a mean-field microkinetic model on r²SCAN+rVV10//rev-vdW-DF2 (worse than guessing on published processes) gives thermal ABC-type ALD of Mo5Si3 (A = MoOCl4, B = SiH4, C = H2) on Si-terminated Mo5Si3(110) (doses: 10 Pa for 2 s then 100 Pa for 10 s then 100 Pa for 10 s, with 5 s purges) (remark: this model missed its lab check; saturation is unsure, as dense layers rebuild the surface; no growth of Mo5Si3, with solid SiO2 favoured; that may be false, as this functional puts deposition too far uphill) a net Mo loading per cycle at T = 400 °C of 0.00 atoms/nm² and a net Si loading per cycle at T = 400 °C of 0.00 atoms/nm².

a mean-field microkinetic model on rev-vdW-DF2 (worse than guessing on published processes) gives thermal ALD of Mo on Mo(111) from MoCp(CO)2(NO), then O3, then H2 (doses: 10 Pa for 2 s then 100 Pa for 10 s then 100 Pa for 10 s, with 5 s purges) (remark: this model missed its lab check; the precursor already loosens a ligand as it lands; the model has no sink for the precursor's carbon, so any that stays limits growth; saturation is unsure, as dense layers rebuild the surface; by-products leave only because the model's crowding weakens their binding; self-limited growth, with solid MoO2 favoured) a net Mo loading per cycle at T = 300 °C of 4.7 atoms/nm².